crystal	space group	method	result
CoHgC₄N₄Se₃S	P1	DFT-PBEsol	G_Hill 3.43 GPa; modulus of elasticity (Hill average) 8.87 GPa; maximum site-projected spin moment 2.252 Bohr magnetons; VRH Poisson's ratio 0.295; polycrystalline P-wave velocity 1.834 km s⁻¹; speed of sound (shear waves, polycrystal) 0.989 km s⁻¹
LaSc2In3Te6	Cm	DFT-PBEsol	G_Hill 16.73 GPa; modulus of elasticity (Hill average) 42.86 GPa; highest Γ-point phonon frequency of the simulation cell 215.9 1/cm; ScInTe₂–LaInTe₂ mixing energy (R3m endmembers as reference) 11.80 meV/atom; VRH Poisson's ratio 0.281; polycrystalline P-wave velocity 3.051 km s⁻¹
ScNi4Zn	F-43m	SevenNet-0 (machine-learned potential)	G_Hill 46.24 GPa; modulus of elasticity (Hill average) 126.7 GPa; elastic stiffness constant C11 202.2 GPa; elastic stiffness constant C12 142.8 GPa; elastic stiffness constant C44 62.15 GPa; VRH Poisson's ratio 0.370
W₂TaMo₃	Cmm2	EAM (force field)	G_Hill 121.6 GPa; modulus of elasticity (Hill average) 317.1 GPa; VRH Poisson's ratio 0.304; polycrystalline P-wave velocity 5.472 km s⁻¹; speed of sound (shear waves, polycrystal) 2.906 km s⁻¹; elastic Debye temperature θ_D 383.1 K
In₂BiAs	I4̄2d	DFT (LDA)	G_Hill 21.83 GPa; modulus of elasticity (Hill average) 56.95 GPa; elastic stiffness constant C11 67.92 GPa; elastic stiffness constant C12 38.50 GPa; elastic stiffness constant C13 39.10 GPa; elastic stiffness constant C33 66.99 GPa
Ta₄Ni₃	P6/mmm	PET-OMat-S (machine-learned potential)	G_Hill 91.73 GPa; modulus of elasticity (Hill average) 238.5 GPa; elastic stiffness constant C11 337.5 GPa; elastic stiffness constant C12 148.2 GPa; elastic stiffness constant C13 112.2 GPa; elastic stiffness constant C33 366.4 GPa
In₇PAs₆	R3m	DFT-PBEsol	G_Hill 26.92 GPa; modulus of elasticity (Hill average) 69.76 GPa; elastic stiffness constant C11 98.59 GPa; elastic stiffness constant C12 39.32 GPa; elastic stiffness constant C13 32.89 GPa; elastic stiffness constant C33 104.9 GPa
WV₂	Fd3̄m	SevenNet-l3i5 (machine-learned potential)	G_Hill 27.85 GPa; modulus of elasticity (Hill average) 80.11 GPa; elastic stiffness constant C11 275.5 GPa; elastic stiffness constant C12 185.2 GPa; elastic stiffness constant C44 19.94 GPa; VRH Poisson's ratio 0.438
Ra2Be4AsP3	Amm2	DFT-PBEsol	G_Hill 50.64 GPa; modulus of elasticity (Hill average) 121.9 GPa; highest Γ-point phonon frequency of the simulation cell 553.3 1/cm; RaBe₂P₂–RaBe₂As₂ mixing energy (I4/mmm endmembers as reference) 2.104 meV/atom; VRH Poisson's ratio 0.204; polycrystalline P-wave velocity 4.822 km s⁻¹
PbGe₄S₂Se₃	R3m	PET-OMat-S (machine-learned potential)	G_Hill 19.37 GPa; modulus of elasticity (Hill average) 49.02 GPa; elastic stiffness constant C11 78.44 GPa; elastic stiffness constant C12 22.29 GPa; elastic stiffness constant C13 24.90 GPa; elastic stiffness constant C33 35.12 GPa
Mo₂W₇	P3̄m1	MACE-MPA-0 (machine-learned potential)	G_Hill 144.1 GPa; modulus of elasticity (Hill average) 380.4 GPa; elastic stiffness constant C11 538.6 GPa; elastic stiffness constant C12 253.5 GPa; elastic stiffness constant C13 266.2 GPa; elastic stiffness constant C33 529.1 GPa
ZrFeRhGa	F4̄3m	MACE-MPA-0 (machine-learned potential)	G_Hill 64.69 GPa; modulus of elasticity (Hill average) 171.2 GPa; elastic stiffness constant C11 219.6 GPa; elastic stiffness constant C12 132.9 GPa; elastic stiffness constant C44 84.65 GPa; VRH Poisson's ratio 0.324